{"formula": "NiBi2O6 (001)", "sg": "P42/mnm", "case": "t_film = 9.8 Å", "xc": "PET-OMat-S (machine-learned potential)", "E_surf [J m-2]": 1.61}
{"formula": "SrTl3 (111)", "sg": "Pm-3m", "case": "t_film = 14.1 Å", "xc": "PBEsol", "density of states N(E) averaged over approximately E_F ± 0.2 eV [states/eV per atom]": 0.606}
{"formula": "NbAl", "sg": "P4/nmm", "xc": "TM", "density of states N(E) averaged over approximately E_F ± 0.4 eV [states/eV per atom]": 0.727}
{"formula": "YZr2Ga9", "sg": "P4/mmm", "case": "neutral missing Ga atom (site 3 of 4), 24-atom supercell, referenced to the pure elements", "xc": "PET-MAD-S 1.6 (machine-learned potential)", "E_form [eV]": 0.68}
{"formula": "In4GaAs2Sb3", "sg": "I-4m2", "case": "neutral In-on-Sb antisite defect (site 1 of 2), 30-atom host supercell", "xc": "HSE06", "computed E_gap (HOMO-LUMO) [eV]": 0.000}
{"formula": "SrPd2ZnAl", "sg": "I-4m2", "xc": "PET-OMat-S (machine-learned potential)", "incompressibility [GPa]": 68}
{"formula": "WFe2Al (110)", "sg": "P4/mmm", "case": "t_film = 16.1 Å", "xc": "optB86b-vdW", "density of states N(E) averaged over approximately E_F ± 0.2 eV [states/eV per atom]": 0.721}
{"formula": "In6Al2N4As3P", "sg": "Cm", "xc": "PET-OMat-S (machine-learned potential)", "volume [Å³/atom]": 22.6}
{"formula": "BiSbIn6S12", "sg": "Pm", "xc": "LDA", "remark": "doubtful: it includes the strain energy of another functional's geometry", "formation energy per atom [eV per atom]": -0.65}
{"formula": "Mn2CoSi", "sg": "Pmmm", "xc": "PBEsol+DMFT", "maximum dynamically screened moment of a d shell in the paramagnetic state [Bohr magnetons]": 2.806, "maximum equal-time d-shell moment [Bohr magnetons]": 3.133}
{"formula": "KEuPdO3 (100)", "sg": "C2/m", "case": "t_film = 12.6 Å", "xc": "HSE06", "IP [eV]": 3.91}
{"formula": "Y3Ag2Al7", "sg": "R-3m", "case": "Zr substituting for Y (20-fold site), 16.7% Zr", "xc": "LDA", "density of states N(E) averaged over approximately E_F ± 0.4 eV [states/eV per atom]": 0.369}
{"formula": "delta-Al3Ni2", "case": "substitutional Bi on the Ni site, on 1 of 12 sublattice sites", "xc": "PET-OMat-S (machine-learned potential)", "ΔE_sub [eV]": 4.33}
{"formula": "V3Ag2 (110)", "sg": "I4/mmm", "case": "t_film = 6.4 Å", "xc": "HSE06", "computed electronic band gap [eV]": 0.00}
{"formula": "2H-BaNiO3", "case": "substitutional Ge on the O site, on 1 of 18 sublattice sites", "xc": "vdW-DF2", "total magnetic moment per cell [Bohr magnetons]": 2, "maximum site-projected spin moment [Bohr magnetons]": 0.639}
{"formula": "FeCoPt4Ni3", "sg": "Cm", "xc": "r2SCAN", "net magnetic moment μ [μ_B/atom]": 1.00}
{"formula": "CsGaP (100)", "sg": "Immm", "case": "t_film = 3.8 Å", "xc": "LDA", "IP [eV]": 3.68}
{"formula": "Cs4KH5", "sg": "R-3m", "xc": "PET-OMat-S (machine-learned potential)", "volume [Å³/atom]": 31.2}
{"formula": "Cs3NbO8", "sg": "I-42m", "case": "neutral missing Cs atom (8-fold site), 24-atom host supercell", "xc": "PBEsol", "total magnetic moment per cell [Bohr magnetons]": 1, "maximum site-projected spin moment [Bohr magnetons]": 0.079}
{"formula": "V2O3F3", "sg": "P1", "case": "substitutional W on the vanadium site (site 1 of 4), on 1 of 12 sublattice sites", "xc": "HSE06", "remark": "doubtful: the cell isn't fully relaxed", "computed largest energy gap near the Fermi level [eV]": 2.734, "computed E_gap (HOMO-LUMO) [eV]": 2.734, "total magnetic moment per cell [Bohr magnetons]": 7, "maximum site-projected spin moment [Bohr magnetons]": 0.797}
{"formula": "BeCd2O3 (110)", "sg": "Cmc21", "case": "t_film = 10.0 Å", "xc": "SG4", "IP [eV]": 5.24}
{"formula": "zincblende CdS", "case": "substitutional C on the S site, on 1 of 16 sublattice sites", "xc": "PBEsol", "ΔE_sub [eV]": 6.45}
{"formula": "Ag11AuSn4", "sg": "Pm", "case": "far pair", "xc": "HSE03", "remark": "doubtful", "density of states N(E) averaged over approximately E_F ± 0.4 eV [states/eV per atom]": 0.258}
{"formula": "Ni9Zn2Sb", "sg": "P4/mmm", "case": "neutral missing Sb atom, 48-atom supercell, referenced to the pure elements", "xc": "r2SCAN", "E_form [eV]": 2.55}
{"formula": "Fe8Pt", "sg": "I4/mmm", "xc": "PBEsol", "C13 [GPa]": 147.8, "C33 [GPa]": 256.4, "C44 [GPa]": 119.2, "maximum site-projected spin moment [Bohr magnetons]": 2.498, "ν_H": 0.296, "aggregate compressional wave velocity V_P [km/s]": 5.424}
{"formula": "Nb2Mo6CN7", "sg": "P3m1", "xc": "mBEEF", "remark": "doubtful: it includes the strain energy of another functional's geometry", "formation energy per atom [eV per atom]": -0.53}
{"formula": "HfPt3Pd4", "sg": "Immm", "xc": "LDA", "density of states N(E) averaged over approximately E_F ± 0.2 eV [states/eV per atom]": 0.884}
{"formula": "ScHf6N8", "sg": "Fm-3m", "xc": "r2SCAN+SOC", "remark": "doubtful", "density of states N(E) averaged over approximately E_F ± 0.4 eV [states/eV per atom]": 0.165}
{"formula": "CuBiSF2 (100)", "sg": "Cmcm", "case": "t_film = 7.7 Å", "xc": "HSE06", "E_surf [J m-2]": 0.17}
{"formula": "Sn2GeSe3", "sg": "P3m1", "case": "neutral Se vacancy (site 3 of 3), 24-atom cell", "xc": "PBEsol", "average outward movement of the atoms coordinating the defect site [Å]": -0.143, "largest displacement magnitude among host-lattice atoms [Å]": 0.295}
{"formula": "BiS2", "sg": "C2/m", "case": "Te substituting for Bi (site 1 of 2), 1 in 12", "xc": "r2SCAN+D3(BJ)", "ΔE_sub [eV]": 2.03}
{"formula": "BaNiGe (001)", "sg": "Cmce", "case": "t_film = 3.9 Å", "xc": "r2SCAN", "average nearest-neighbor distance [Å]": 2.566, "film thickness (nucleus to nucleus) [Å]": 2.825, "shortest interatomic distance [Å]": 2.191}